Task: estimate the r²SCAN result for a Ga atom (bonded to 4 O; 3.60 Å from the defect) at interstitial H (charge +1; as a hydroxyl; nearest metals Zn at 2.4 Å, Ga at 2.5 Å, In at 2.8 Å, In at 2.9 Å and Zn at 2.9 Å) in am-InGaZnO₄ (remark: such values missed their lab check; a learned potential made the glass; includes a lasting rearrangement of the glass).
Answer: ⁷¹Ga quadrupole coupling C_Q (eQV_zz/h) 26.8 MHz and η (EFG) 0.12